First-principles data

formula, system, method, remark, 50% accumulation frequency of the lattice thermal conductivity [THz], phonon mean free path ℓ at which the normalised accumulated κ is 50% [nm]
4H-carborundum, "Sc-for-C substitution (Sc(C)), 4H polytype, hexagonal (h) C site, charge +1, Sc relaxed off the site, like an interstitial beside a vacancy, no free-carrier scattering, 1e20 defects/cm³, 300 K, relaxation-time approximation", PBEsol (partly with r2SCAN force constants) + T-matrix and Boltzmann transport, "the same calculation in r2SCAN missed its lab check on dopants that give free carriers; the defect's scattering is probably a little low; from a small supercell, whose images affect the defect strongly", 2.4, 1700